Compound; Symmetry; System; Functional; Ionization energy [eV]
ordered Ge0.25Si0.75; C2/m, monoclinic; (001) surface, 6.7-Å-thick slab passivated with hydrogen; vdW-DF-cx; 5.22